First-principles data

| Crystal | Case | Theory | Remark | Total-energy change for uptake of that oxygen atom by the electrode [eV] |
|---|---|---|---|---|
| short-circuited Rh(110)/Hf0.5Zr0.5O2(001)/Rh(110) capacitor with a polar Pca2_1 film | 8 cation planes thick, ordered alloy, fcc Rh strained to fit the film, abrupt single-domain model, polarization counted from cubic fluorite, polarized from bottom to top, with one O moved from the film's outermost layer into the electrode at the bottom interface, one per 79 Å², neutral cell | PBEsol with a finer k-mesh on r2SCAN+rVV10 geometries | the same calculation in r2SCAN+rVV10 missed its lab check; an electrode reconstructed; the defect may be spread over several sites | 2.96 |
| short-circuited TiN(111)/ZrO2(001)/TiN(111) capacitor with a polar Pca2_1 film and Ti-terminated electrodes | 8 cation planes thick, rock-salt TiN strained to fit the film, abrupt single-domain model, polarization counted from cubic fluorite, polarized from bottom to top, with one O moved from the film's outermost layer into the electrode at the top interface, one per 80 Å², neutral cell | PBEsol on r2SCAN+rVV10 geometries | the same calculation in r2SCAN+rVV10 missed its lab check; an electrode reconstructed; the defect may be spread over several sites | -0.40 |